{"compound": "shorted metal-ferroelectric-metal structure of Pca2_1 ZrO₂(001) with W(110) as top and bottom electrodes", "system": "8 cation planes thick, bcc W strained to fit the film, abrupt single-domain model, polarization counted from cubic fluorite, with 1/2 O removed and 1/2 N added for each outermost cation at its top interface, polarized away from the top interface", "method": "r2SCAN+rVV10", "remark": "not checked against measurements; includes any change in the interface's reconstruction", "energy change from the stoichiometric interface (relative to O2 and N2 at 0 K, uncorrected) [eV per O replaced]": 1.97}
{"compound": "metal-ferroelectric-metal stack of (111)-oriented Pca2_1 Hf₀.₅Zr₀.₅O₂ and Rh(111) electrodes at zero bias", "system": "6 cation planes thick, ordered alloy, fcc Rh strained to fit the film, abrupt single-domain model, polarization counted from cubic fluorite, with 1/2 O removed and 1/2 F added for each outermost cation at its top interface, polarized toward the top interface", "method": "RPBE on r2SCAN+rVV10 geometries", "remark": "not checked against measurements; includes any change in the interface's reconstruction", "energy change from the stoichiometric interface (relative to O2 and F2 at 0 K, uncorrected) [eV per O replaced]": -0.21}
{"compound": "metal-ferroelectric-metal stack of (111)-oriented Pca2_1 Hf₀.₅Zr₀.₅O₂ and Pt(111) electrodes at zero bias", "system": "6 cation planes thick, ordered alloy, fcc Pt strained to fit the film, abrupt single-domain model, polarization counted from cubic fluorite, with 1/2 O removed and 1/2 N added for each outermost cation at its top interface, polarized toward the top interface", "method": "PBEsol on r2SCAN+rVV10 geometries", "remark": "not checked against measurements; an electrode reconstructed; an energy is sensitive to the k-mesh; an electrode reconstructed in the reference capacitor; includes any change in the interface's reconstruction", "energy change from the stoichiometric interface (relative to O2 and N2 at 0 K, uncorrected) [eV per O replaced]": 3.19}
{"compound": "short-circuited TaN(111)/Pca2_1-Hf₀.₅Zr₀.₅O₂(001)/TaN(111) heterostructure with each electrode terminated by its Ta plane", "system": "8 cation planes thick, ordered alloy, rock-salt TaN strained to fit the film, abrupt single-domain model, polarization counted from cubic fluorite, with 1/2 O removed and 1/2 N added for each outermost cation at its top interface, polarized away from the top interface", "method": "r2SCAN+rVV10", "remark": "not checked against measurements; an electrode reconstructed; an electrode reconstructed in the reference capacitor; includes any change in the interface's reconstruction", "energy change from the stoichiometric interface (relative to O2 and N2 at 0 K, uncorrected) [eV per O replaced]": 0.94}
{"compound": "short-circuited IrO₂(100)/Pca2_1-Hf₀.₅Zr₀.₅O₂(001)/IrO₂(100) heterostructure with each electrode terminated by its O plane", "system": "8 cation planes thick, ordered alloy, rutile IrO2 strained to fit the film, abrupt single-domain model, polarization counted from cubic fluorite, with 1/2 O removed and 1/2 F added for each outermost cation at its top interface, polarized away from the top interface", "method": "spin-polarized r2SCAN+rVV10 on geometries relaxed without spin", "remark": "not checked against measurements; the reference film became distorted at an interface; includes any change in the interface's reconstruction", "energy change from the stoichiometric interface (relative to O2 and F2 at 0 K, uncorrected) [eV per O replaced]": -1.49}